Simulation summary

NbRhCoZn in I-4m2, at 20 GPa; PET-MAD-S 1.6 (machine-learned potential); lowest zone-center optical phonon frequency (negative if imaginary) 197.3 cm⁻¹
BaCrNiAs₂ in I-4m2, at 4 GPa; r²SCAN (remark: doubtful); lowest zone-center optical phonon frequency (negative if imaginary) 96.30 cm⁻¹
MgPb₂Sn₂Se₅ in Imm2; r²SCAN; lowest zone-center optical phonon frequency (negative if imaginary) -69.21 cm⁻¹
Pt₈NiPd in P4/m, +1.6% biaxial strain in the (001) plane; GGA-PBEsol; lowest zone-center optical phonon frequency (negative if imaginary) 75.84 cm⁻¹